Simulation summary

Task: estimate the r²SCAN result for Y₃Rh₈Pt in R-3m.
Answer: unscreened plasma energy of free electrons 3.93 eV, least unscreened plasma energy over polarisations 3.36 eV, lowest plasmon 10.17 eV, plasmonic quality −ε1/ε2 at 633 nm 0.46, sunlight absorbed by an opaque piece 33 % and daylight through a 10 nm film 19 %

Task: estimate the r²SCAN result for SmPdGa in Pnma.
Answer: unscreened plasma energy of free electrons 3.46 eV, least unscreened plasma energy over polarisations 2.86 eV, lowest plasmon 13.25 eV, plasmonic quality −ε1/ε2 at 633 nm 0.33, sunlight absorbed by an opaque piece 39 % and daylight through a 10 nm film 35 %

Task: estimate the r²SCAN result for Mg₃Pd in Cmcm.
Answer: unscreened plasma energy of free electrons 6.85 eV, least unscreened plasma energy over polarisations 5.93 eV, lowest plasmon 9.91 eV, plasmonic quality −ε1/ε2 at 633 nm 1.6, sunlight absorbed by an opaque piece 18 % and daylight through a 10 nm film 29 %

Q: What does r²SCAN give for Mg6ZnGa2 in C2/m?
A: The unscreened plasma energy of free electrons is 6.94 eV, the least unscreened plasma energy over polarisations is 6.45 eV, the lowest plasmon is 12.22 eV, the plasmonic quality −ε1/ε2 at 633 nm is 1.6, the sunlight absorbed by an opaque piece is 15 % and the daylight through a 10 nm film is 15 %.

Q: What does r²SCAN give for LaRh₂GaSn in P4/nmm?
A: The unscreened plasma energy of free electrons is 3.64 eV, the least unscreened plasma energy over polarisations is 2.74 eV, the lowest plasmon is 13.15 eV, the sunlight absorbed by an opaque piece is 43 %, the daylight through a 10 nm film is 24 % and the width of hyperbolic range is 0.00 eV.

Q: What does r²SCAN give for Hf₂FeRh in P4/mmm?
A: The unscreened plasma energy of free electrons is 4.80 eV, the least unscreened plasma energy over polarisations is 4.47 eV, the lowest plasmon is 13.08 eV, the sunlight absorbed by an opaque piece is 45 %, the daylight through a 10 nm film is 29 % and the width of hyperbolic range is 0.00 eV.

Q: What does r²SCAN give for Mg₃Zn₄Ga₄ in Immm?
A: The unscreened plasma energy of free electrons is 7.15 eV, the least unscreened plasma energy over polarisations is 4.40 eV, the lowest plasmon is 13.18 eV, the sunlight absorbed by an opaque piece is 26 %, the daylight through a 10 nm film is 7 % and the width of hyperbolic range is 0.27 eV.

Q: What does r²SCAN give for La₂Pd₃Zn₄In in P-4m2?
A: The unscreened plasma energy of free electrons is 4.43 eV, the least unscreened plasma energy over polarisations is 3.12 eV, the lowest plasmon is 12.08 eV, the plasmonic quality −ε1/ε2 at 633 nm is 0.63, the sunlight absorbed by an opaque piece is 33 % and the daylight through a 10 nm film is 34 %.

Task: estimate the r²SCAN result for V₂Ir₉Cu in P4/mmm.
Answer: unscreened plasma energy of free electrons 5.03 eV, least unscreened plasma energy over polarisations 3.97 eV, plasmonic quality −ε1/ε2 at 633 nm 0.29, sunlight absorbed by an opaque piece 28 %, daylight through a 10 nm film 8 % and width of hyperbolic range 0.00 eV

Q: What does r²SCAN give for Mg₂Pd₆BAs in P-1?
A: The unscreened plasma energy of free electrons is 3.90 eV, the least unscreened plasma energy over polarisations is 3.17 eV, the plasmonic quality −ε1/ε2 at 633 nm is 0.15, the sunlight absorbed by an opaque piece is 42 %, the daylight through a 10 nm film is 26 % and the width of hyperbolic range is 0.00 eV.

Q: What does r²SCAN give for Mg₅Ge₃ in I4/mcm?
A: The unscreened plasma energy of free electrons is 3.44 eV, the least unscreened plasma energy over polarisations is 2.58 eV, the lowest plasmon is 14.22 eV, the sunlight absorbed by an opaque piece is 44 %, the daylight through a 10 nm film is 15 % and the width of hyperbolic range is 0.00 eV.

Task: estimate the r²SCAN result for Sr2Pd3PtSn4 in P-4m2.
Answer: unscreened plasma energy of free electrons 4.93 eV, least unscreened plasma energy over polarisations 3.12 eV, lowest plasmon 11.96 eV, plasmonic quality −ε1/ε2 at 633 nm 1.1, sunlight absorbed by an opaque piece 33 % and daylight through a 10 nm film 45 %

Q: What does r²SCAN give for Sr2Au3SnGe4 in P-4m2?
A: The unscreened plasma energy of free electrons is 3.49 eV, the least unscreened plasma energy over polarisations is 2.21 eV, the lowest plasmon is 12.82 eV, the sunlight absorbed by an opaque piece is 39 %, the daylight through a 10 nm film is 25 % and the width of hyperbolic range is 0.00 eV.

Q: What does r²SCAN give for La₂Pt₄AlSi₃ in P-4m2?
A: The unscreened plasma energy of free electrons is 4.31 eV, the least unscreened plasma energy over polarisations is 2.20 eV, the lowest plasmon is 15.62 eV, the plasmonic quality −ε1/ε2 at 633 nm is 0.25, the sunlight absorbed by an opaque piece is 42 % and the daylight through a 10 nm film is 42 %.

Q: What does r²SCAN give for Ta₄W₃Mn in P4/mmm?
A: The unscreened plasma energy of free electrons is 6.48 eV, the least unscreened plasma energy over polarisations is 5.50 eV, the lowest plasmon is 23.88 eV, the plasmonic quality −ε1/ε2 at 633 nm is 0.06, the sunlight absorbed by an opaque piece is 37 % and the daylight through a 10 nm film is 23 %.

Q: What does r²SCAN give for CuAl in I41/amd?
A: The unscreened plasma energy of free electrons is 8.00 eV, the least unscreened plasma energy over polarisations is 7.47 eV, the lowest plasmon is 16.78 eV, the plasmonic quality −ε1/ε2 at 633 nm is 1.4, the sunlight absorbed by an opaque piece is 23 % and the daylight through a 10 nm film is 24 %.

Task: estimate the r²SCAN result for ScCoNiAl in F-43m.
Answer: unscreened plasma energy of free electrons 4.09 eV, lowest plasmon 15.50 eV, sunlight absorbed by an opaque piece 47 %, daylight through a 10 nm film 28 % and mean interband ε2 from 800 to 2500 nm 27

Task: estimate the r²SCAN result for Nb₂WCo₉ in P4/mmm.
Answer: unscreened plasma energy of free electrons 3.65 eV, least unscreened plasma energy over polarisations 3.37 eV, lowest plasmon 10.23 eV, sunlight absorbed by an opaque piece 36 %, daylight through a 10 nm film 7 % and width of hyperbolic range 0.00 eV

Task: estimate the r²SCAN result for Ta₄NiSi in I422.
Answer: unscreened plasma energy of free electrons 2.04 eV, least unscreened plasma energy over polarisations 1.87 eV, lowest plasmon 21.00 eV, sunlight absorbed by an opaque piece 44 %, daylight through a 10 nm film 24 % and width of hyperbolic range 0.00 eV

Q: What does r2SCAN+U+rVV10 give for CuNiF2 in R-3m?
A: The unscreened plasma energy of free electrons is 3.81 eV, the least unscreened plasma energy over polarisations is 0.16 eV, the lowest plasmon is 3.83 eV, the interband onset is 0.76 eV, the width of clear window above plasmon is 1.74 eV and the plasmonic quality −ε1/ε2 at 633 nm is 0.30.

Task: estimate the r²SCAN result for Rh6IrZn in C2/m.
Answer: unscreened plasma energy of free electrons 3.82 eV, least unscreened plasma energy over polarisations 3.72 eV, plasmonic quality −ε1/ε2 at 633 nm 1.0, sunlight absorbed by an opaque piece 21 %, daylight through a 10 nm film 11 % and width of hyperbolic range 0.00 eV

Q: What does r²SCAN give for YAl₂Sn₂ in Cmcm?
A: The unscreened plasma energy of free electrons is 5.08 eV, the least unscreened plasma energy over polarisations is 4.31 eV, the lowest plasmon is 14.47 eV, the plasmonic quality −ε1/ε2 at 633 nm is 0.69, the sunlight absorbed by an opaque piece is 25 % and the daylight through a 10 nm film is 14 %.

Task: estimate the r²SCAN result for La₂RhIr₃Si₄ in P-4m2.
Answer: unscreened plasma energy of free electrons 4.02 eV, least unscreened plasma energy over polarisations 3.27 eV, lowest plasmon 15.20 eV, sunlight absorbed by an opaque piece 49 %, daylight through a 10 nm film 31 % and width of hyperbolic range 0.00 eV

Q: What does r²SCAN give for CaAgSi₂ in Cmcm?
A: The unscreened plasma energy of free electrons is 4.20 eV, the least unscreened plasma energy over polarisations is 3.16 eV, the lowest plasmon is 14.57 eV, the sunlight absorbed by an opaque piece is 46 %, the daylight through a 10 nm film is 36 % and the width of hyperbolic range is 0.00 eV.

Q: What does r²SCAN give for LuTiSi in P4/nmm?
A: The unscreened plasma energy of free electrons is 2.85 eV, the least unscreened plasma energy over polarisations is 1.77 eV, the lowest plasmon is 16.20 eV, the sunlight absorbed by an opaque piece is 50 %, the daylight through a 10 nm film is 23 % and the width of hyperbolic range is 0.00 eV.

Q: What does r²SCAN give for Y₂Au₆In in P-3m1?
A: The unscreened plasma energy of free electrons is 4.75 eV, the least unscreened plasma energy over polarisations is 4.22 eV, the lowest plasmon is 10.61 eV, the plasmonic quality −ε1/ε2 at 633 nm is 0.70, the sunlight absorbed by an opaque piece is 30 % and the daylight through a 10 nm film is 29 %.

Task: estimate the r²SCAN result for Sr₂PdPt in P4/mmm.
Answer: unscreened plasma energy of free electrons 2.90 eV, least unscreened plasma energy over polarisations 2.68 eV, lowest plasmon 10.10 eV, plasmonic quality −ε1/ε2 at 633 nm 0.41, sunlight absorbed by an opaque piece 43 % and daylight through a 10 nm film 33 %

Task: estimate the r²SCAN result for Sc2RhPd in Fm-3m.
Answer: unscreened plasma energy of free electrons 5.84 eV, lowest plasmon 10.72 eV, plasmonic quality −ε1/ε2 at 633 nm 0.49, sunlight absorbed by an opaque piece 39 %, daylight through a 10 nm film 49 % and mean interband ε2 from 800 to 2500 nm 25

Task: estimate the r²SCAN result for Ca₂Ir₃ZnAl₄ in P-4m2.
Answer: unscreened plasma energy of free electrons 4.22 eV, least unscreened plasma energy over polarisations 3.32 eV, lowest plasmon 15.63 eV, plasmonic quality −ε1/ε2 at 633 nm 0.71, sunlight absorbed by an opaque piece 34 % and daylight through a 10 nm film 30 %

Task: estimate the r²SCAN result for BaNi2As4 in Fddd.
Answer: unscreened plasma energy of free electrons 2.55 eV, least unscreened plasma energy over polarisations 2.33 eV, lowest plasmon 14.92 eV, sunlight absorbed by an opaque piece 50 %, daylight through a 10 nm film 31 % and width of hyperbolic range 0.00 eV

Q: What does r²SCAN give for DyFe₂Si₂ in I4/mmm?
A: The unscreened plasma energy of free electrons is 3.98 eV, the least unscreened plasma energy over polarisations is 3.51 eV, the lowest plasmon is 17.03 eV, the sunlight absorbed by an opaque piece is 47 %, the daylight through a 10 nm film is 32 % and the width of hyperbolic range is 0.00 eV.

Q: What does r²SCAN give for ScNi₄Al₈ in I4/mmm?
A: The unscreened plasma energy of free electrons is 4.37 eV, the least unscreened plasma energy over polarisations is 4.07 eV, the lowest plasmon is 17.55 eV, the sunlight absorbed by an opaque piece is 41 %, the daylight through a 10 nm film is 25 % and the width of hyperbolic range is 0.00 eV.